pyridine adsorbed on Si(111), with one Cl on each top Si atom, coverage 0.87 per nm², intact by r2SCAN+rVV10 → shortest nonbonded distance from adsorbate C to surface Cl 3.36 Å